Task: estimate the HSE06 on r2SCAN geometries result for an O atom (bonded to 2 In and 2 Ga; 3.30 Å from the defect) at an O vacancy holding one H (charge +1; as H on metal; the missing O was bonded to 1 In, 1 Ga and 2 Zn; nearest metals Ga at 2.0 Å, Zn at 2.2 Å, Zn at 2.4 Å, In at 3.0 Å and Ga at 3.1 Å) in InGaZnO4 (amorphous) (remark: such values missed their lab check; a learned potential made the glass; the sign means little, as η is near 1).
Answer: ¹⁷O QCC (C_Q) 3.24 MHz